DFT results

When CrMnFe6 in R-3m is calculated with r2SCAN, the CIE L* is 82, the redness (a*) is 0.00, the b* is 3 and the chroma (C*_ab) is 3.
We ran r2SCAN on ScAg8In2 in C2/m, #12 and found that its mean atomic volume is 18.4 Å³/atom.